{"compound": "delafossite YbAgO2", "method": "DFT (r2SCAN)", "VB1–VB2 splitting in the spin channel of the VBM [eV]": 0.00}
{"compound": "calcium neptunium fluoride Ca2NpF8", "space_group": "No. 139", "method": "DFT (r2SCAN)", "VB1–VB2 splitting in the spin channel of the VBM [eV]": 0.00, "magnitude of the VBM offset between spin channels [eV]": 2.56}